monoclinic (P21/c) ZrO2 with Ga on 3.12% of the cation sites and V on 3.12% of the cation sites, stress-free, one quasi-random Zr30GaVO64 cell / r²SCAN (remark: not checked against measurements) / shortest edge length of the pseudo-cubic unit cell: 5.145 Å / second-longest pseudocubic lattice parameter: 5.173 Å / longest pseudocubic lattice parameter: 5.360 Å
tetragonal (P42/nmc) HfO2 with Pr on 18.8% of the cation sites and compensating vacancies on 4.69% of the O sites, stress-free, one quasi-random Hf26Pr6O61 cell / PBEsol (remark: not checked against measurements; the tetragonal cell is distorted, and is tetragonal only on average; nearer to cubic than to tetragonal) / shortest edge length of the pseudo-cubic unit cell: 5.147 Å / second-longest pseudocubic lattice parameter: 5.158 Å / longest pseudocubic lattice parameter: 5.179 Å
P21/c-phase Hf0.5Zr0.5O2 with 6.25% of the cation sites taken by Al and 3.12% of the anion sites taken by H, σ = 0, single SQS configuration, Hf15Zr15Al2O62H2 / HSE06 (remark: not checked against measurements) / shortest edge length of the pseudo-cubic unit cell: 5.138 Å / second-longest pseudocubic lattice parameter: 5.149 Å / longest pseudocubic lattice parameter: 5.293 Å
antipolar orthorhombic (Pbca) Hf0.5Zr0.5O2 with Sr on 3.12% of the cation sites and compensating vacancies on 1.56% of the O sites, clamped to the polar phase's (001) plane at +2% biaxial strain, in its own lowest orientation, one quasi-random Zr16Hf15SrO63 cell / r2SCAN+rVV10 (remark: not checked against measurements) / shortest edge length of the pseudo-cubic unit cell: 4.951 Å / second-longest pseudocubic lattice parameter: 5.147 Å / longest pseudocubic lattice parameter: 5.367 Å